Zn2AuPtMg2Sc2(1 0 0) (P-4m2), ScMgAuZn termination above ScMgPtZn and, on the other side, ScMgPtZn termination above ScMgAuZn | DFT-r2SCAN | mean surface energy γ 1.23 J m⁻² | directionally averaged mean tensile surface stress f 1.1 N/m
barium sulfate(1 0 1) (Pnma), Ba termination above 2 O | DFT-r2SCAN | filled surface-state position with respect to the VB maximum 0.34 eV | isotropic part of the surface stress tensor (positive for tension) 0.5 N/m
HZO (Pc), yttrium on the hafnium site next to aluminum on the zirconium site, ordered alloy | DFT-HSE06 (remark: the host may rearrange around Al_Zr–Y_Hf(+1); shallow levels aren't counted) | highest thermodynamically stable charge state 1 e
Ca4PNSe(0 1 0) (Cmcm), Ca termination above Ca and PSe | DFT-r2SCAN | change in distance of the outermost Ca atoms from the slab midplane on relaxation -0.15 angstrom